Calculated properties

Task: estimate the TPSS result for AuNaI3 (1 0 0) in No. 12 (11.0-Å-thick slab) (remark: doubtful: it includes the strain energy of another functional's geometry).
Answer: surface energy 0.01 J/m2